Q: What does PET-OMAD-S+D3(BJ) (machine-learned potential) give for triclinic SnSi3S4Te4 [P1, No. 1]?
A: The formation energy is -0.31 eV/atom.

Q: What does r²SCAN give for Pt4Ge4TeS3 [R3]?
A: The formation energy is -0.57 eV/atom.

Q: What does HSE06 give for tetragonal CuSiP2 [I-42d, No. 122]?
A: The formation energy is -0.10 eV/atom.

Q: What does vdW-DF3-opt1 give for triclinic ordered P2Se0.75S0.25 [P1, No. 1] (remark: doubtful: it includes the strain energy of another functional's geometry)?
A: The formation energy is 0.00 eV/atom.

Task: estimate the r²SCAN result for tetragonal potassium orthotungstate [I-42m, No. 121].
Answer: formation energy -2.30 eV/atom
Experiment gives K2WO4 (C2/m) a formation enthalpy of -1581 kJ/mol.

Task: estimate the SevenNet-l3i5 (machine-learned potential) result for tetragonal VTi4 [I4/m, No. 87].
Answer: formation energy 0.01 eV/atom

Task: estimate the LDA result for hexagonal BiSF [P6_3mc, No. 186].
Answer: formation energy -1.40 eV/atom

Q: What does r²SCAN give for tetragonal NbYSe4 [I4_1/a, No. 88]?
A: The formation energy is -1.21 eV/atom.